{"compound": "amine-functionalized monoclinic HfO2(001) bearing 3.8 bridging NH2 and 3.8 bridging OH groups per square nanometer", "system": "C atom (in C4F5; bonded to 2 C and F) of reacted hexafluorobutadiene (split into C4F5 (on O) and F (on Hf)), θ = 0.95 nm⁻²", "method": "r2SCAN+rVV10", "remark": "the surface is metastable, as it has a lower form; other products may be lower", "minimum bond distance r_min(C–C) [Å]": 1.33, "upper end of the C–C bond-length range [Å]": 1.46, "carbon–fluorine bond length [Å]": 1.36, "vertical position with respect to the top non-H surface atom prior to adsorption [Å]": 2.5}
{"compound": "clean Pd(111) surface", "system": "C atom (bonded to 3 C and Ru) of intact adsorbed Ru(EtCp)2, θ = 0.95 nm⁻²", "method": "r2SCAN+rVV10", "remark": "partly dissociated, with a bond stretched by over 18%", "minimum bond distance r_min(C–C) [Å]": 1.41, "upper end of the C–C bond-length range [Å]": 1.49, "carbon–ruthenium bond length [Å]": 2.35, "vertical position with respect to the top non-H surface atom prior to adsorption [Å]": 3.2}
{"compound": "bare Mo(110)", "system": "C atom (bonded to 3 C, and to Mo of the surface) of intact adsorbed Ru(EtCp)2, coverage 0.89 per nm²", "method": "r2SCAN+rVV10", "remark": "partly dissociated, with a bond stretched by over 18%", "minimum bond distance r_min(C–C) [Å]": 1.44, "upper end of the C–C bond-length range [Å]": 1.50, "C(adsorbate)-Mo(surface) bond distance [Å]": 2.66, "vertical position with respect to the top non-H surface atom prior to adsorption [Å]": 2.4}